Calculated properties

Ti₄CoNi₃ (Cm) was studied in DFT-r2SCAN, where its formation energy equals -0.37 eV per atom. Within r²SCAN+rVV10, C₁₂H₄I₄O₂S₄ (P1̄) (under biaxial strain of -1% in the (100) plane) is found to have a maximum first-shell bond length around oxygen of 1.239 Å and a strain perpendicular to the (100) plane of 0.791 %. Within HISS, Fe₉Al₂Si (P3̄m1) is found to have a calculated bandgap of 0.00 eV. LiFeBr₂I₂ (C2) was studied in WC, where its net magnetization equals 0.00 μB/atom. InAl11O17 (P63/mmc) (-1% biaxial strain in the (10-10) plane) was studied in DFT-r2SCAN, where its lowest q = 0 optical phonon frequency ν_opt (minus sign if imaginary) equals 40.46 cm-1, its average ε_∞ equals 3.072 and its orientationally averaged refractive index in the long-wavelength limit equals 1.753. La₃LuSc₂O₉ (P3m1) (under biaxial strain of -1% in the (0001) plane) was studied in DFT-HSE06, where its calculated minimum direct band gap equals 4.501 eV, its strain energy equals 2.420 meV per atom and its mean in-plane stress (negative in compression) equals -2.678 GPa. LaScAg₂Cd₂P₄ (P3m1) was studied in DFT-r2SCAN, where its orientationally averaged effective hole mass (harmonic average) equals 0.227 m_e. Within PET-MAD-S 1.6 (machine-learned potential), Ta₃In₂Se₆ (R32) is found to have a second-order elastic constant C44 of 11.68 GPa, a polycrystalline Poisson's ratio ν (Hill average) of 0.255, a polycrystalline longitudinal elastic wave velocity v_l of 3.040 km/s, a speed of sound (shear waves, polycrystal) of 1.743 km/s and an elastic-constant Debye temperature T_D of 199.4 K.